DFT results

Compound  Symmetry  Theory  Result
aluminum tungsten oxide (AlWO4)  C2/m  r2SCAN+rVV10  calculated least direct gap 1.45 eV
Rh-Pt-Be compound Rh2PtBe4  I4/mmm  r2SCAN+rVV10, from the Fermi surface  mean plasma frequency 6.18 eV
La2AsO4N3  C2/m  r2SCAN+rVV10  net magnetic moment 0.00 μB per atom
Ba3Pt2Sb2  R-3m  r2SCAN+rVV10  formation energy -1.00 eV per atom